Computed values

With r2SCAN+SOC, we obtain for a neutral missing antimony atom (V$_{Sb}$) (4-fold site) in Cu$_2$BaSb$_2$ in P4/nmm (30-atom simulation cell, with respect to the elemental phases) (remark: doubtful: it includes the strain energy of another functional's geometry) an E$_{form}$ of 0.79 eV.

Calculations on Ca$_4$GeS$_5$ in I4 with LDA (remark: doubtful) yield a CBM effective mass of 0.42 m_e.

With LDA, we obtain for Ga$_6$CoBa in P4/mmm an average DOS within approximately ±0.4 eV of the Fermi level of 0.472 states/eV per atom.

With HSE06, we obtain for a (11$\bar{2}$0)-oriented film of CdBaOS (around 8 Å in thickness, indices relative to the ordered structure's axes) an electron affinity (EA) of 2.01 eV.